{"compound": "V_O + F near the interface of a-SiO2 on a-InGaZnO4 (model 2)", "system": "2.3 Å into the amorphous InGaZnO4 from interface 1", "method": "HISS", "remark": "one site in one model; shallow levels aren't counted", "stable charge state across the a-InGaZnO4 band gap [e]": 1}